Si2Cl6-adsorbed hydroxylated α-Al2O3 (0001) surface, 15.3 bridging OH groups/nm², undissociated, 0.73 molecules/nm² | rev-vdW-DF2//r2SCAN+rVV10 (remark: not checked against measurements; partly dissociated, with a bond stretched by over 18%; a bond of the surface opens) | adsorption energy (negative if bound) -0.87 eV
H2O2 adsorbate on monoclinic HfO2(001) bearing 7.6 bridging F per nm² from fluorination, undissociated, 0.95 molecules/nm² | HSE06-D3//r2SCAN+rVV10 (remark: not checked against measurements; one of several forms of this termination; the surface is metastable, as it has a lower form) | adsorption energy (negative if bound) -1.29 eV
Mo(NtBu)2(NMe2)2 adsorbed on α-cristobalite SiO2(101) with 2.4 OSiMe3 and 2.4 OH per nm², undissociated, 0.61 molecules/nm² | HSE06-D3//r2SCAN+rVV10 (remark: not checked against measurements; one of several forms of this termination) | adsorption energy (negative if bound) -0.90 eV
aniline adsorbed on Si(100)-(2×1), with one F on each dimer atom, undissociated, 0.85 molecules/nm² | HSE06-D3//r2SCAN+rVV10 (remark: not checked against measurements) | adsorption energy (negative if bound) -0.51 eV
adsorbed HCN on the Si-terminated (011) facet of PtSi (axes chosen so that b < a < c) | RPBE//rev-vdW-DF2 (remark: the same calculation in rev-vdW-DF2 missed its lab check) | adsorption energy (negative if bound) -0.76 eV | formation energy (against CH4(g), NH3(g) and H2(g)) 2.44 eV
Mo(PhEt)2 adsorbed on Mo(110) precovered with 4.6 H per nm², 1.75 nm² cell, PhEt: ethylbenzene | rev-vdW-DF2 (remark: this method missed its lab check on clean surfaces) | adsorption energy (negative if bound) -1.95 eV | change in adsorption energy from the clean surface (positive if weaker) 0.25 eV
CO on an isolated monolayer of MoS2, undissociated, 0.72 molecules/nm² | RPA+rSE@PBEsol//r2SCAN+rVV10 (remark: not checked against measurements) | adsorption energy (negative if bound) -0.09 eV
HCOOH adsorbed on bare Ir(111), coverage 0.98 per nm², intact | vdW-DF2 (remark: the same calculation in r2SCAN+rVV10 missed its lab check) | adsorption energy (negative if bound) -0.44 eV